Calculated properties

HSE06 run on 4H-CSi, vanadium incorporated on the Si sublattice, 4H polytype, charge 0, spin 1/2, on the quasi-cubic site of Si, about Cs symmetry, nucleus: C with 3 Si at 1.86 to 1.89 Å and 1 V at 1.95 Å, 1.95 Å from the atom with the most spin, mean of 3 alike finished: principal ¹³C hyperfine value (smallest in size) = -16.4 MHz, principal ¹³C hyperfine value (middle in size) = -18.6 MHz, principal ¹³C hyperfine value (largest in size) = -20.1 MHz, core-polarization part of the isotropic ¹³C hyperfine coupling = 3.76 MHz
PBEsol on rescaled r²SCAN geometries run on AlOs (Pm-3m, #221), suspended 1.17 nm diameter [100]-oriented nanowire, modeled as a periodic Al12Os12 cell of 24 atoms (remark: this method missed its lab check on elements' work functions) finished: work function = 4.85 eV
harmonic transition-state theory on r²SCAN+rVV10//rev-vdW-DF2 run on reaction Co(tmeda)Cl* + Al(CH3)3Cl* → Co(tmeda)(CH3)Cl* + Al(CH3)2Cl* on Co(0001), tmeda: tetramethylethylenediamine (remark: the same calculation in rev-vdW-DF2 missed its lab check on barriers; a pose with a barely broken bond is lower; a bond is so stretched that an adsorbate may be little more than its pieces; its magnetic state may differ from rev-vdW-DF2's; the barrier may be far too high, as the path may not begin at the reactant's lowest pose; the path's real top is probably higher; only an estimate, as no saddle converged; a reactant or product has no intact minimum) finished: log10 of the forward rate constant in s⁻¹ (200 °C, per site at unit coverages) = 1.2, log10 of the forward rate constant in s⁻¹ (300 °C, per site at unit coverages) = 3.0, log10 of the forward rate constant in s⁻¹ (400 °C, per site at unit coverages) = 4.2
HSE06 run on arsenic vacancy near the Al2O3/In0.5Ga0.5As(110) interface, distance into In0.5Ga0.5As from interface 1 of 3.1 Å, interface 1 being the upper (110) face of In0.5Ga0.5As against Al2O3, neighbours 2 Ga + 2 In (remark: one site in one model; one charge is only metastable; includes a wider rearrangement of the stack; not converged with the cell's size; this method missed its lab check; includes rebonding) finished: mass-weighted displacement ΔQ between the charge states (-1/-2) = 14.2 amu^½ Å
r²SCAN-D4//ωB97X-D3(BJ) run on gas-phase dissociation Nb(O)Et3 → NbEt3 + O (remark: not checked against measurements) finished: bond dissociation energy at 0 K = 7.93 eV
PBEsol run on (Y, Sb) co-doped anatase TiO2 (1 Y_Ti + 1 Sb_Ti in 16 f.u.), minimum-energy configuration among those examined, symmetry C2, at zero applied stress, ideal anatase axes ordered a ≤ b (remark: not checked against measurements; includes local shifts around the defects) finished: mean polar displacement of Ti along a = 0.008 Å, mean polar displacement of Ti along b = 0.008 Å, mean polar displacement of Ti along c = 0.000 Å
r²SCAN ΔSCF on r²SCAN+rVV10 geometries run on hydroxyl-covered (0001) face of alpha-Al2O3 bearing 15.3 bridged OH groups per square nanometre, C atom (in C4H10Ga; bonded to 3 H and C; one of 2 alike) of the adsorbed product of the step O-H* + GaEt3 → O-GaEt2* + C2H6, adsorbed at an areal density of 0.73/nm² (remark: not checked against measurements; the product may have lower forms) finished: core-level C 1s binding-energy shift (relative to C bonded to 3 H and C in gaseous GaEt3) = -1.22 eV, initial-state part of the C 1s shift (relative to C bonded to 3 H and C in gaseous GaEt3) = -0.40 eV
PBEsol run on Ni (Fm-3m, #225), under [111] uniaxial tensile stress (remark: past the first instability in PBEsol) finished: volume change (at 30% tensile strain) = 21.4 %
PBEsol on HSE06 geometries run on monoclinic HfO2 (P21/c, #14), Cu_{i}–Ba_{Hf} center, charge +1, spin 1, about C1 symmetry, nucleus: Cu with 4 O at 1.90 to 1.93 Å and 2 Hf at 2.55 to 2.56 Å, part of the defect and with the most spin finished: net spin on the atom (in its Voronoi cell) = 0.504 electrons
rev-vdW-DF2 run on Ti(C6H6)2(g) + 2 SiH4(g) → TiSi2(s) + C6H6(g) + 3 C2H2(g) + 4 H2(g) (remark: this method missed its lab check, putting depositions too far uphill) finished: electronic reaction energy = 5.19 eV, reaction free energy with each gas at 1 bar (200 °C) = 1.50 eV, reaction free energy with each gas at 1 bar (300 °C) = 0.80 eV, reaction free energy with each gas at 1 bar (400 °C) = 0.10 eV
HSE06 run on C on Ga's site with added H near the interface of Al2O3 on GaN(0001), 5.9 Å deep in GaN, interface 1, Ga-face (0001) GaN/Al2O3 (remark: one site in one model; the passivant doesn't stay bonded at the defect) finished: net spin moment (charge state +1) = 1 μB, largest Hirshfeld spin of one atom, on C (charge state +1) = 0.45 μB
RPBE at r²SCAN's lattice run on zinc-blende AlAs (F-43m), interstitial H next to interstitial H, charge 0, nearly D2d symmetry finished: bond length H-H (at the defect, 64-site cell, one k-point) = 0.768 Å
HSE06 run on interstitial O near the interface of monoclinic HfO2(001) on amorphous SiO2, 5.4 Å into the amorphous SiO2 from interface 2, bonded to 2 Si at charge 0, bonded to 2 Si at charge -2 (remark: one site in one model; a metastable level; the defect moves or rebonds away from this site; this method missed its lab check; includes rebonding) finished: mass-weighted displacement ΔQ between the charge states (0/-1) = 22.7 amu^½ Å
r²SCAN+rVV10//rev-vdW-DF2 run on CH3C(CH2)(CH3)NH2* + O* → CH3C(CH)(CH3)NH2* + OH* step on the (110) surface of W (remark: not checked against measurements) finished: reaction energy (each species adsorbed separately) = 0.51 eV
r²SCAN+rVV10//rev-vdW-DF2 run on the reaction ZrI4* + AlH3* → AlH3I* + ZrI3* on Al-terminated D023-ZrAl3(110) (remark: the same calculation in rev-vdW-DF2 missed its lab check) finished: activation barrier from the separately adsorbed reactants = 0.89 eV
transition-state theory on r²SCAN+rVV10 run on non-crystalline Si3N4 with surface concentrations [NH2] = 4.3 nm⁻² and [NH] = 4.3 nm⁻², etch step (*N)2(*NH)Si(NH2) + HF(g) + HF(g) → (*N)(*NH)SiF(NH2) + *NH + HF(g) (HF breaking the Si-N back bond (to *N), with a second HF as the proton's relay), scission of the 1.81 Å bond at the Si with starting Si-N bonds of 1.71, 1.71, 1.81 and 1.85 Å, in-plane cell area 1.16 nm² (remark: this method missed its lab check on barriers; a higher saddle may lie on the way; a proton is already shared or passed in the adsorbed state; its edge-sharing tetrahedra may be unusually reactive; one patch of a glass that a learned potential made; one site of one small amorphous model; the surface is metastable, as it has a lower form) finished: log10 of the rate constant of crossing the barrier in s⁻¹ (from the adsorbed state, 25 °C) = -15.6, log10 of the rate constant of crossing the barrier in s⁻¹ (from the adsorbed state, 250 °C) = -3.5, log10 of the rate constant of crossing the barrier in s⁻¹ (from the adsorbed state, 600 °C) = 2.9
RPBE//rev-vdW-DF2 run on SiH3Cl* scission to SiH2Cl* + H* on Si-terminated CoSi2 (111) precovered by 3.4 C5H4Et (EtCp) nm⁻², surface cell area 1.49 nm² (remark: the layer has a lower arrangement that the search missed; DFT didn't follow the whole path) finished: energy of the transition state relative to the gas-phase reactant = 2.16 eV
r²SCAN+rVV10 run on hydrogenated amorphous silicon (a-Si:H) containing 10% hydrogen (H12Si108 supercell), reaction Si-H + H2S → Si-SH + H2 of one molecule with one Si-H bond, lowest identified by screening such bonds (remark: this method missed its lab check on reaction energies; a learned potential made the glass; some cells of the glass have a lower form) finished: reaction energy (from the free gas and the empty glass, with the by-product removed to the gas, negative if favourable) = -0.67 eV
r²SCAN on HSE06 geometries run on C-type O3Y2, H_{i}–Si_{Y} center, charge +1, spin 1/2, on the Y site with 6 O at a mean 2.28 Å, about C1 symmetry, nucleus: H with 1 O at 1.00 Å and 2 Y at 2.64 to 2.71 Å, part of the defect, 2.1 Å from the atom with the most spin (remark: this charge is never the stable one) finished: isotropic ¹H hyperfine coupling a = -13.4 MHz, axial ¹H hyperfine coupling b (A∥ = a + 2b) = 34.9 MHz, net spin on the atom (in its Voronoi cell) = 0.244 electrons
r²SCAN+rVV10 run on SiO2 (amorphous, Si:OH = 6:1, model formula Si36O75H6), reaction Si-O + HBr → Si-Br + H-O of one molecule with one Si-O bond, precursor state, intact molecule beside a representative 1.61 Å bond in a 170° Si–O–Si bridge, target Si bound to 4 O, departing O to 2 Si (remark: the glass is a bond-switching model) finished: distance from the attacked Si to the leaving O = 1.62 Å, distance from the attacked Si to the molecule's Br = 4.03 Å, distance from the molecule's Br to the transferred H = 1.42 Å, distance from the leaving O to the transferred H = 2.35 Å
r²SCAN+rVV10 run on fluorinated (-111) facet of m-ZrO2 carrying 18.0 F per square nanometre, reaction Zr* + 4 F* + 2 H2O(g) → Zr vacancy + ZrF2(OH)2(g) + 2 HF(g) at a top Zr atom (originally bonded to 6 F; already out on the surface, 6.4 Å from its lattice site), after surface restructuring, in a cell of 1.33 nm² (remark: this method missed its lab check on which materials etch; the surface has many rebuilt forms, and lower ones may exist; the surface is metastable, as it has a lower form) finished: overall reaction energy per atom removed = 3.62 eV
r²SCAN+rVV10 run on tetragonal (P42/nmc) Hf0.5Zr0.5O2 with Gd on 6.25% of the cation sites, Ti on 3.12% of the cation sites and compensating vacancies on 1.56% of the O sites, stress-free, one quasi-random Zr15Hf14Gd2TiO63 cell (remark: not checked against measurements) finished: Hill bulk modulus = 201 GPa, Hill shear modulus = 66 GPa
RPBE at r²SCAN's lattice run on zinc-blende Si0.5Ge0.5, O_{i}–Ga_{Si} center, an ordered alloy, charge -1, Cs symmetry, local vibrational mode: the highest of 3, mainly a stretch of Si-O finished: harmonic wavenumber (64-site cell, one k-point) = 950 cm-1
a mean-field microkinetic model on optB88-vdW//rev-vdW-DF2 (worse than guessing on published processes) run on thermal ALD of Ir on Ir(111) from Ir(CH2CHCH2)(CO)3, then O2, then H2, doses: 10 Pa for 2 s then 100 Pa for 10 s then 100 Pa for 10 s, with 5 s purges (remark: this model missed its lab check; the model has no sink for the precursor's carbon, so any that stays limits growth; the window has gaps) finished: lowest temperature of the ALD window (scanned from 50 to 400 °C) = 50 °C